Calculated properties

At the PBE level, nitrogen at the oxygen position (site 2 of 2) in ordered In1.5Ga0.5O3 (R3) (1-in-24 replacement) shows a theoretical largest spacing between adjacent energy levels near the Fermi level of 0.593 eV and a theoretical ε(lowest unoccupied) − ε(highest occupied) of 0.593 eV.

At the PBEsol level, gallium at the indium position (next to 1 As and 3 P) in In6P5As (C222) (1-in-12 replacement) shows a theoretical largest spacing between adjacent energy levels near the Fermi level of 0.349 eV and a theoretical ε(lowest unoccupied) − ε(highest occupied) of 0.349 eV.

According to r2SCAN, a neutral scandium vacancy defect (site 1 of 2) in yttrium scandium nitride YSc2N3 (C2/m) (24-atom supercell) (remark: doubtful: the moment doesn't fit the electron count, so bands are partly filled on this k-mesh) has a theoretical largest spacing between adjacent energy levels near the Fermi level of 0.566 eV and a theoretical ε(lowest unoccupied) − ε(highest occupied) of 0.000 eV.

At the r2SCAN level, a neutral scandium vacancy defect (7-fold site) in Sc2CSe (R3m) (28-atom supercell) shows a theoretical largest spacing between adjacent energy levels near the Fermi level of 0.713 eV and a theoretical ε(lowest unoccupied) − ε(highest occupied) of 0.094 eV.